Task: estimate the MACE-MPA-0 (machine-learned potential) result for C54 Al₂Ru.
Answer: lowest zone-center optical phonon frequency (negative if imaginary) 128.4 cm-1

Task: estimate the HSE06 result for the molybdenum nickel silicide MoNi₂Si₂ [P4/mbm].
Answer: density of electronic states g(E) within roughly 0.2 eV on either side of the Fermi level 0.098 states/eV per atom

Q: What does MS0 give for GaNaGeO₄ [I4̄]?
A: The average electron effective mass is 0.41 m_0.

Task: estimate the HSE06 result for HfZrLi2 [P4mm].
Answer: E_f 0.09 eV atom⁻¹

Task: estimate the r2SCAN+rVV10 result for the Ta-W compound Ta₇W [Cmmm].
Answer: density of electronic states g(E) within roughly 0.2 eV on either side of the Fermi level 1.131 states/eV per atom

Q: What does revTPSS give for ordered Mg₀.₇₅Cd₀.₂₅O [P6̄m2]?
A: The volume is 12.6 A^3/atom.

Q: What does r2SCAN give for ZrHfCN [Pmma]?
A: The volume is 12.3 A^3/atom.

Task: estimate the PBEsol+D3(BJ) result for Ca2N2S [C2/c].
Answer: volume 16.1 A^3/atom

Q: What does SevenNet-0 (machine-learned potential) give for the strontium indium oxide Sr₃In₂O₆ [I4/mmm] (remark: without LO-TO splitting)?
A: The ω_max(Γ) is 574 cm-1.

Task: estimate the LDA result for the scandium tin oxide Sc₃SnO [Pm3̄m].
Answer: lowest zone-center optical phonon frequency (negative if imaginary) 156.7 cm-1

Q: What does HSE06 give for ordered CaCuSb₀.₅As₀.₅ [P6̄m2] (remark: doubtful)?
A: The computed direct band gap is 0.570 eV.

Task: estimate the WC result for the Mn-In compound MnIn [Pm3̄m] (remark: not the ground state).
Answer: magnetization M 1.69 μB/atom

Q: What does SCAN give for the Ta-V-Mo-Rh compound TaVMoRh [F4̄3m]?
A: The E_f is -0.32 eV atom⁻¹.

Task: estimate the optB88-vdW result for AuSiAs [R3m] (+1.5% uniaxial strain parallel to [112̄0]).
Answer: volume 23.6 A^3/atom

Task: estimate the r2SCAN result for the La-Lu-Pt compound LaLuPt₂ [Amm2] (remark: without LO-TO splitting).
Answer: ω_max(Γ) 134 cm-1

Task: estimate the r2SCAN result for the strontium manganese oxide Sr₂MnO₃ [C2/m].
Answer: density of electronic states g(E) within roughly 0.4 eV on either side of the Fermi level 0.107 states/eV per atom, DOS spin polarization near E_F 7.52 %, ω_max(Γ) of the simulation cell 547.2 cm-1 and maximum atom-resolved spin moment 3.167 μ_B

Task: estimate the r2SCAN result for the La-Ir-Al compound LaIrAl₅ [P4/mmm].
Answer: computed E_gap 0.00 eV

Task: estimate the PBEsol result for SrWO4 [Cmc21].
Answer: computed E_gap 2.30 eV

In the lab, KN3 (I4/mcm) shows a formation enthalpy of -1.4 kJ/mol (298 K).
Task: estimate the RPA@r2SCAN result for the potassium nitride KN₃ [R3̄m].
Answer: E_f -0.01 eV atom⁻¹

Q: What does HSE06+BSE give for FrKF2 [R-3m] (-3.6% biaxial strain in the (0001) plane, other dimensions held)?
A: The binding energy E_bind of the lowest momentum-direct exciton is 0.859 eV, the lowest optically allowed excitonic transition energy is 6.430 eV and the n at 589 nm including e–h interaction is 1.632.

Task: estimate the r2SCAN result for Sc3GaN4 [I4/mmm] (at 10 GPa).
Answer: lowest zone-center optical phonon frequency (negative if imaginary) 120.7 cm-1

Q: What does OFR2 give for the zirconium gold germanide ZrAuGe₂ [P4/mmm]?
A: The E_f is -0.38 eV atom⁻¹.

Task: estimate the MS-B86bl result for the rhodium silicide RhSi₂ [Fm3̄m].
Answer: computed E_gap 0.00 eV

Q: What does PET-OMAD-S+D3(BJ) (machine-learned potential) give for ordered Mg₀.₂₅Cd₀.₂₅Hg₀.₅Se [P3m1]?
A: The bulk elastic modulus is 53 GPa.

Task: estimate the MS-B86bl result for AlGaV2O8 [C2/m].
Answer: computed E_gap 3.23 eV

Q: What does PBEsol give for InScKCsCl₆ [R3]?
A: The static relative permittivity is 12.3.

Task: estimate the PBEsol+DMFT result for the Ta-Ni compound TaNi [P4/nmm] ((001) in-plane biaxial strain of +1.5%).
Answer: maximum long-time d-shell magnetic moment in the paramagnetic phase 0.033 μ_B, maximum instantaneous local moment of a d shell 1.044 μ_B and mass enhancement factor 1.110

Task: estimate the MACE-MPA-0 (machine-learned potential) result for VCu₂LiS₃Se [Cm].
Answer: volume 22.6 A^3/atom

Task: estimate the PET-OMAD-S (machine-learned potential) result for the Ti-Nb-In compound TiNbIn₂ [P4/mmm].
Answer: volume 18.7 A^3/atom

Q: What does BLYP+SOC give for the Mg-V-Rh compound MgV₂Rh₃ [P4/mmm] (with the lattice vectors of MgTi₂Rh₃)?
A: The magnetization M is 0.44 μB/atom.

Task: estimate the Stillinger-Weber (force field) result for Cd₆Se₃STe₂ [C2].
Answer: bulk elastic modulus 50 GPa

Task: estimate the r2SCAN result for the tantalum niobium nitride TaNbN [P4/nmm].
Answer: density of electronic states g(E) within roughly 0.2 eV on either side of the Fermi level 0.533 states/eV per atom